Calculated properties

Crystal; Symmetry; Case; Theory; Remark; Result
bare Ru(0001); -; "HfCl4 adsorbed on a full inhibitor layer of butanal (bound by butanal → C4H7O* + ½ H2; 3.8 per nm²), 1.57 nm² cell, gas at 10 Pa"; transition-state theory on optB88-vdW//r2SCAN+rVV10; "not checked against measurements; it binds more strongly between the inhibitors; with estimated vibrations"; log10 of the equilibrium fractional coverage by the intact molecule at 250 °C, ignoring reactions -7.7
the reaction Mo(CH2CHCH2)* → Mo(CH2CCH2)* + H* on Mo(321); -; -; harmonic transition-state theory on rev-vdW-DF2; this method missed its lab check on barriers; "base-10 logarithm of the forward reaction rate constant in s⁻¹ at 200 °C 6.6; base-10 logarithm of the forward reaction rate constant in s⁻¹ at 300 °C 7.7; base-10 logarithm of the forward reaction rate constant in s⁻¹ at 400 °C 8.5; log10 of the backward rate constant in site⁻¹ s⁻¹ at 300 °C and unit coverages 4.9"
shorted MIM capacitor with a wurtzite AlN(0001) layer and SrRuO3(001) electrodes (RuO2 termination); -; 8 cation planes thick, cubic perovskite SrRuO3 strained to fit the film, single domain; RPBE on r2SCAN+rVV10 geometries; "not checked against measurements; an electrode reconstructed; an interface reacted; sensitive to spin"; internal electric field along the film normal (positive along the polarization) -4.6 MV/cm
an isolated pair of neutral Mn and Pd atoms; -; lowest electronic state found, relative to the separate atoms; scalar-relativistic PBE0; not checked against measurements; "interaction energy at a separation of 0.6 Å 1009.3 eV; interaction energy at a separation of 0.7 Å 551.1 eV; interaction energy at a separation of 0.8 Å 315.9 eV; interaction energy at a separation of 0.9 Å 189.0 eV; interaction energy at a separation of 1 Å 116.0 eV; interaction energy at a separation of 1.1 Å 71.88 eV"
reaction Ti(C6H6)2(g) + 3/2 [Al(N(CH3)2)3]2(g) → Al3Ti(s) + 2 C6H6(g) + 9 CH3NCH2(g) + 9/2 H2(g); -; -; optB88-vdW//rev-vdW-DF2; this method missed its lab check, putting depositions too far uphill; "electronic contribution to the reaction energy 15.03 eV; reaction free energy ΔG(T = 200 °C, pi = 1 bar for each gas) 3.76 eV; reaction free energy ΔG(T = 300 °C, pi = 1 bar for each gas) 1.77 eV; reaction free energy ΔG(T = 400 °C, pi = 1 bar for each gas) -0.24 eV"
cubic diamond (C); -; point defect Au(C), most stable geometry for each charge state; HSE06; the spin is unsure; "relaxation volume in charge state +1 with the Fermi level at the valence band maximum 14.7 Å^3; ΔV_rel (q = +1, EF = EC) 15.6 Å^3; formation energy shift per percent of tensile biaxial (001) strain, q = +1, at EF = EV -762 meV/%; strain derivative of the defect formation energy for uniaxial stress along [110] (tensile strain positive), charge state +1, EF at the VBM, minimum over defect orientations -425 meV/%; maximum strain derivative of the defect formation energy over orientations, uniaxial tension along [110], charge state +1, Fermi level at the VBM -329 meV/%"
amorphous indium zinc oxide with an atomic In:Zn ratio of 1:2; -; O atom (bonded to 3 Zn at 1.89 to 1.91 Å), defect-free, melt-quenched sample 2; r2SCAN with semicore states; "such values missed their lab check; a learned potential made the glass"; ¹⁷O QCC (C_Q) 3.91 MHz
amorphous SiO2 surface with 4.1 OH groups per nm²; -; band of the umbrella of CH3 bonded to C (one mode per cell) at the reacting site after the step O-H* + Si(nPr)Cl3 → O-Si(nPr)Cl2* + HCl, computational cell 1.5 nm² in area; PBEsol; "not checked against measurements; one small patch, and a learned potential made the glass; the product may have lower forms"; infrared intensity per cell for polarization perpendicular to the surface 0.5 km/mol
4H-SiC; P63mc; W on Si's site, 4H polytype, quasi-cubic (k) Si site, charge +2, no free-carrier scattering, 1e20 defects/cm³; r2SCAN + T-matrix and Boltzmann transport; this method missed its lab check on dopants that give free carriers; "mean inverse phonon lifetime at 2 THz from the defect mass difference alone 3.5 ns⁻¹; mean inverse phonon lifetime at 3 THz from the defect mass difference alone 40 ns⁻¹; mean inverse phonon lifetime at 4 THz from the defect mass difference alone 600 ns⁻¹; mean inverse phonon lifetime at 6 THz from the defect mass difference alone 140 ns⁻¹; mean inverse phonon lifetime at 8 THz from the defect mass difference alone 62 ns⁻¹; mean inverse phonon lifetime at 12 THz from the defect mass difference alone 67 ns⁻¹"
initially clean InP(110) after adsorption of 10.9 F atoms per nm²; -; reaction 1/2 F2(g) → F(surface), periodic surface cell, 1.47 nm² in area; r2SCAN+rVV10; "this method missed its lab check on metals; a rebuilt layer, which a real surface needn't reach"; "average ΔE of reaction over the coverage range from zero to the present coverage -3.55 eV; mean energy change of the reaction on going from 8.2 nm⁻² to this coverage -3.66 eV"
non-crystalline GeO2; -; reaction Ge-O + HF → Ge-F + H-O of one molecule with one Ge-O bond, in the activated complex for reaction at Ge in 4-fold O coordination, cleaving a typical 1.75 Å bond to O that links 2 Ge at an angle of 132°; r2SCAN+rVV10; "a learned potential made the glass; other bonds change too; the attacked bond doesn't fully break"; "distance between the attacked Ge and the leaving O 1.86 Å; Ge–F distance (attacked atom to the molecule's F) 2.75 Å; F–H distance (F from the molecule, H the transferred atom) 1.21 Å; d(O_leaving–H_transferred) 1.14 Å"
cubic TiN; Fm-3m, cubic; under uniaxial tension along [221], all other stress components relaxed; RPBE; past the first instability in r2SCAN; "true stress σ at a tensile strain of 15% 44.1 GPa; true stress σ at a tensile strain of 17.5% 46.9 GPa; true stress σ at a tensile strain of 20% 48.7 GPa; true stress σ at a tensile strain of 22.5% 50.3 GPa; true stress σ at a tensile strain of 25% 51.1 GPa; true stress σ at a tensile strain of 27.5% 51.7 GPa"
SiBrCl2 adsorbed on Si-terminated Mo5Si3(110); -; -; optB88-vdW//rev-vdW-DF2; the same calculation in rev-vdW-DF2 missed its lab check; energy of formation from HCl(g), SiH4(g), HBr(g) and H2(g) -3.66 eV
gas-phase reaction VF → V + F; -; -; a collision-limit estimate on r2SCAN-D4//PBE0-D3(BJ); "not checked against measurements; a ground state's spin is unsure"; "log10 of an upper bound on the high-pressure rate constant in s⁻¹ at 200 °C -51.5; log10 of an upper bound on the high-pressure rate constant in s⁻¹ at 300 °C -39.9; log10 of an upper bound on the high-pressure rate constant in s⁻¹ at 400 °C -31.7"
HfBi2; Pnnm; axes c < a < b; r2SCAN; without dispersion, so weakly bound layers or chains may lie too far apart; "lattice constant a 10.249 Å; unit-cell parameter b 15.643 Å; unit-cell parameter c 4.025 Å"
gas-phase dissociative ionization e⁻ + ZnH(NEt2) → ZnH + NEt2⁺ (rearranged) + 2 e⁻; -; -; r2SCAN-D4//ωB97X-D3(BJ); not checked against measurements; thermochemical threshold at 0 K 8.13 eV
cubic ZnSe; F-43m, cubic; (110) antiphase boundary, laterally shifted from the ideal geometry, n = 2×10²⁰ cm⁻³; r2SCAN; -; excess volume per unit fault area, ΔV/A 0.154 Å
Rh(CH2CHCH2)3 + SiH3N(CH3)2 → Rh(CH2CHCH2)2(N(CH3)2) + SiH3CH2CHCH2 ligand-transfer reaction in the gas phase; -; -; transition-state theory with Eckart tunneling on r2SCAN-D4//ωB97X-D3(BJ); not checked against measurements; "log10 rate constant (cm3 molecule-1 s-1, 100 °C, high-P limit) -34.6; log10 rate constant (cm3 molecule-1 s-1, 200 °C, high-P limit) -31.0; log10 rate constant (cm3 molecule-1 s-1, 300 °C, high-P limit) -28.6; log10 rate constant (cm3 molecule-1 s-1, 400 °C, high-P limit) -26.9"
amorphous InGaZnO4 generated with a cooling rate of 3 K/ps; -; "O atom (bonded to 2 Ga and 2 Zn; 3.01 Å from the defect) at interstitial H (charge -1; as H on metal; nearest metals In at 1.8 Å, Ga at 2.7 Å, Zn at 2.9 Å, Ga at 2.9 Å and In at 2.9 Å)"; LAK on r2SCAN geometries; "such values missed their lab check; a learned potential made the glass; usually not the lowest form at this charge; includes a lasting rearrangement of the glass"; ¹⁷O QCC (C_Q) -2.70 MHz
gas-phase O-loss channel [COI2]⁺ → [CI2]⁺ + O; -; -; ωB97M-V//ωB97X-D3(BJ); not checked against measurements; fragmentation energy at 0 K 6.01 eV
t-HfO2 (space group P42/nmc) co-doped with 12.5% Al and 6.25% Ge on cation sites plus 3.12% compensating V_O per O site; -; no applied stress, one SQS realization with cell contents Hf26Al4Ge2O62; HSE06; "not checked against measurements; the tetragonal cell is distorted, and is tetragonal only on average"; calculated Eg (counting any defect levels) 5.82 eV
hexagonal KAu5; P6/mmm, hexagonal; structure optimized with r2SCAN; HSE06; -; "ballistic conductance per unit area across the (0001) plane 0.498 ×10¹⁵ S/m²; ballistic conductance per unit area across the (10-10) plane 0.369 ×10¹⁵ S/m²; ballistic conductance per unit area across the (11-20) plane 0.374 ×10¹⁵ S/m²; ballistic conductance per unit area across the (10-11) plane 0.477 ×10¹⁵ S/m²"
gas-phase reaction HCl + SiF(OSiH3)3 → HF + SiCl(OSiH3)3; -; "second reactant: a molecular model of a fluoride; surface modeled: silica"; ωB97M-V//ωB97X-D3(BJ); -; "Eckart transmission coefficient for the highest-energy transition state at 100 °C 1; Eckart transmission coefficient for the highest-energy transition state at 200 °C 1; Eckart transmission coefficient for the highest-energy transition state at 300 °C 1; Eckart transmission coefficient for the highest-energy transition state at 400 °C 1"
bixbyite In2O3; Ia-3, cubic; N(O)–F(O) pair, charge +1, spin 1/2, about C1 symmetry, nucleus: N with 4 In at 2.11 to 2.54 Å, part of the defect and with the most spin; HSE06; -; "isotropic ¹⁴N hfcc 23.9 MHz; axial part b of the ¹⁴N hyperfine interaction (A∥ = a_iso + 2b) 37.2 MHz; ¹⁴N quadrupole coupling constant e²qQ/h 5.30 MHz; quadrupolar asymmetry parameter ηQ 0.15; integrated spin magnetization in the atom's Voronoi volume 0.859 electrons; s-orbital spin population in the atom's PAW sphere 0.019 electrons"
t-ZrO2 (space group P42/nmc) co-doped with 3.12% Gd and 3.12% Ga on cation sites plus 1.56% compensating V_O per O site; -; no applied stress, one SQS realization with cell contents Zr30GdGaO63; r2SCAN; the same calculation in r2SCAN+rVV10 missed its lab check; "mean strain-clamped static permittivity, electronic plus ionic 47.2; smallest principal static relative permittivity, strain-clamped 19.7; intermediate principal component of the static permittivity tensor (clamped) 58.8; largest principal low-frequency dielectric constant, clamped (fixed strain) 63.2"
free pair of neutral strontium and tantalum atoms; -; lowest electronic state found, relative to the separated-atom limit; scalar-relativistic Hartree-Fock; not checked against measurements; "interaction energy at a separation of 0.8 Å 581.3 eV; interaction energy at a separation of 0.9 Å 363.5 eV; interaction energy at a separation of 1 Å 232.4 eV"
BCl3 adsorbate on a bare m-HfO2(001) slab; -; undissociated, 0.95 molecules/nm²; HSE06-D3//r2SCAN+rVV10; "not checked against measurements; the surface is metastable, as it has a lower form; at best metastable, as a reacted form is lower in r2SCAN+rVV10; a bond of the surface opens"; E_ads (negative for stable adsorption) -3.15 eV
Sr-site-substituted SrZrO3 in the perovskite structure (6 Ba per 8 f.u.); -; one SQS supercell relaxed to zero stress, P21/m symmetry, apc ≤ bpc ≤ cpc, monodomain, fixed-strain response at T = 0 K; r2SCAN+rVV10 with PBEsol's Born charges and ε∞; "this method missed its lab check; its symmetry isn't settled"; "Tr(ε_static)/3 46.3; static κ along the a axis 48.7; static dielectric constant along b 49.0; static εr along c 41.1"
gaseous RuBr2(CO)2; -; name: dibromodicarbonylruthenium; r2SCAN-D4//ωB97X-D3(BJ); not checked against measurements; "VIE 8.95 eV; EA_v 2.12 eV; adiabatic EA 3.12 eV; E(neutral) − E(anion) at the anion's equilibrium geometry 4.22 eV"
a C dangling bond (backed by three Si) near the interface of SiO2 on the polar faces of 4H-SiC (model 3); -; 0.9 Å into the 4H-SiC from interface 2, the C face, (000-1), of 4H-SiC against SiO2; r2SCAN; "one site in one model; the same calculation in HSE06 failed its lab check"; trap energy ET − EV for the 0/-1 transition, with EV of 4H-SiC 1.42 eV
c-Si; -; N(i)–C(i) pair, charge -1, atom: N with 3 Si at 1.71 to 1.78 Å, part of the defect; r2SCAN ΔSCF; "such values missed their lab check; one k-point can split like atoms by about 0.3 eV"; "N 1s binding energy minus that of nitrogen substituting for silicon in charge state -1 -0.68 eV; N 1s BE shift due to initial-state effects, relative to the N-on-Si defect at q = -1 -1.11 eV; final-state screening term in ΔEB(N 1s) relative to N_Si(q = -1) 0.43 eV"
Si-terminated NiSi2(111) with subsurface interstitial N; -; N areal density 2.0 nm⁻², energetically preferred site between 2.58 and 5.16 Å deep; r2SCAN+rVV10 on rescaled rev-vdW-DF2 geometries; "the same calculation in rev-vdW-DF2 missed its lab check on pure metals; a whole plane shifted sideways, so it may depend on the slab's size"; "absorption energy of N relative to NH3(g) − 3/2 H2(g) (negative = exothermic) 2.51 eV; relative energy vs. surface N 0.87 eV"